Calculated properties

[HSE12s] CuNb2S5O in P1, +4.5% uniaxial strain along [010], other dimensions held: electronic density of states near the Fermi level (within about 0.2 eV) = 0.209 states/eV per atom, strain-induced change in total energy = 10.88 meV per atom, uniaxial stress σ (positive in tension) = 3.554 GPa
[HSE] Ge1 In1 Sb1 in Cm, no. 8: K0 = 39 GPa
[GGA-PBEsol] Lu1 Nb2 O8 Y1 in Cm, no. 8: G_VRH = 35.28 GPa, Young's modulus (Voigt–Reuss–Hill average) = 98.16 GPa, Poisson's ratio (Voigt–Reuss–Hill average) = 0.391, isotropic aggregate VP = 6.059 km/s, polycrystalline transverse sound velocity = 2.562 km/s
[SevenNet-l3i5 (machine-learned potential)] Cd1 Cu1 S3 Sc1 in Cm, no. 8: minimum optical phonon frequency ω_min at the Γ point (imaginary modes negative) = 51.17 cm-1
[SevenNet-0 (machine-learned potential)] As3 Ga3 In1 N1 in Pm, no. 6, +1% biaxial strain in the (010) plane (remark: without LO-TO splitting): highest phonon wavenumber at q = 0 (without LO–TO splitting) = 407 cm-1
[HSE] C6 Si5 Ti1 in P3m1, no. 156: minimum optical phonon frequency ω_min at the Γ point (imaginary modes negative) = 84.20 cm-1
[GGA-PBEsol] Zr2Mg3Ge in Pmm2: volume per atom = 20.1 Å^3/atom
[r2SCANh] CsCdSb in P63/mmc: computed bandgap = 0.86 eV
[MACE-MPA-0 (machine-learned potential)] Ag1 Cd1 Cs1 O2 in C2/m, no. 12: ΔEf = -0.90 eV atom⁻¹
[MS1] Cu1 Nb3 Ru4 in I4/mmm, no. 139, -3.6% biaxial strain in the (001) plane (remark: doubtful): electronic density of states near the Fermi level (within about 0.2 eV) = 0.327 states/eV per atom
[PET-OMAD-S (machine-learned potential)] Cd4Zn4S7Se in P3m1: ΔEf = -0.68 eV atom⁻¹
[PBEsol on HSE06 bands with spin–orbit coupling] CsMg4P3 in P4/mmm: isotropic average of the electron mobility at room temperature = 93.16 cm²/(V s), ab-plane electron mobility μe at room temperature = 99.94 cm²/(V s), c-axis electron mobility at room temperature = 79.60 cm²/(V s)
[PET-OMat-S (machine-learned potential)] F2 Ga2 Mo1 O8 W1 in P-4m2, no. 115: K0 = 79 GPa
[MACE-MPA-0 (machine-learned potential)] Al3 Cd3 O1 S2 Sb3 in Cm, no. 8: K0 = 49 GPa
[HSE] Cr3 Ga2 Mn1 in P4mm, no. 99: K0 = 216 GPa
[SCAN+rVV10] rhombohedral graphite (carbon) in R-3m, no. 166, +2% uniaxial strain along [11-20]: computed bandgap = 0.00 eV [experiment: unstrained C (phase not stated): band gap 5.47 eV (indirect)]